DFT results

According to r²SCAN+rVV10, cubic Ni3ZnC (Pm-3m, #221) has a density of states within about 0.4 eV of the Fermi level of 0.675 states/eV per atom.

At the LDA (VWN) level, orthorhombic MgMnPt2 (Pmmm, #47) (at a pressure of 1.5 GPa) shows a density of states within about 0.4 eV of the Fermi level of 0.397 states/eV per atom and a largest spin moment on one atom of 3.776 μB.

At the vdW-DF-C09 level, cubic Ba2IrNiO6 (Fm-3m, #225) shows a density of states within about 0.4 eV of the Fermi level of 0.527 states/eV per atom, a spin polarisation near the Fermi level of 2.95 % and a largest spin moment on one atom of 1.653 μB.

At the r²SCAN level, tetragonal TiIrPt2 (P4/mmm, #123) shows a density of states within about 0.4 eV of the Fermi level of 0.489 states/eV per atom.

At the PBEsol level, tetragonal LaTi2AlC (P4/mmm, #123) shows a density of states within about 0.4 eV of the Fermi level of 0.943 states/eV per atom and a highest zone-centre vibration of the computed cell of 553.4 cm⁻¹.

At the PBEsol level, monoclinic CaZnCdGaAl (C2, #5) shows a density of states within about 0.4 eV of the Fermi level of 0.325 states/eV per atom, a highest zone-centre vibration of the computed cell of 276.8 cm⁻¹ and an energy of mixing from CaZn2GaAl and CaCd2GaAl in the Imm2 structure of 15.27 meV/atom.

At the LDA level, tetragonal BaTeS2 (P4mm, #99) shows a density of states within about 0.4 eV of the Fermi level of 0.210 states/eV per atom.

According to r²SCAN-L, orthorhombic Ba2HfTiRh2P4 (C222, #21) has a density of states within about 0.4 eV of the Fermi level of 0.440 states/eV per atom and an energy of mixing from BaTiRhP2 and BaHfRhP2 in the I-4m2 structure of 6.157 meV/atom.

At the mBEEF level, tetragonal Zr8Co2NiPd (P422, #89) shows a density of states within about 0.4 eV of the Fermi level of 1.147 states/eV per atom.

At the SOGGA level, tetragonal Zr8Pt2AgAu (I4/mmm, #139) shows a density of states within about 0.4 eV of the Fermi level of 0.644 states/eV per atom and an energy of mixing from Zr4PtAg and Zr4PtAu in the P4/mmm structure of -1.171 meV/atom.

According to PBEsol, monoclinic Mg3HfZr5N3 (Cm, #8) has a density of states within about 0.4 eV of the Fermi level of 0.609 states/eV per atom, a highest zone-centre vibration of the computed cell of 532.1 cm⁻¹ and an energy of mixing from MgZr2N and MgHf2N in the C2/m structure of -0.147 meV/atom.

At the r²SCAN level, YZrSb (I4/mmm) shows a density of states within about 0.4 eV of the Fermi level of 0.893 states/eV per atom.

According to vdW-DF2, HfTi2InC (P4/mmm) has a density of states within about 0.4 eV of the Fermi level of 0.827 states/eV per atom.

At the r²SCAN level, LaFeMnSi2 (F222) (remark: doubtful) shows a density of states within about 0.4 eV of the Fermi level of 0.567 states/eV per atom, a spin polarisation near the Fermi level of 30.54 %, a highest zone-centre vibration of the computed cell of 372.7 cm⁻¹ and a largest spin moment on one atom of 3.555 μB.

According to OFR2, monoclinic Ca2Mg2SiGe5 (Pm, #6) has a density of states within about 0.4 eV of the Fermi level of 0.228 states/eV per atom.

According to rev-vdW-DF2, orthorhombic La2PtAg3 (Pmm2, #25) has a density of states within about 0.4 eV of the Fermi level of 0.691 states/eV per atom.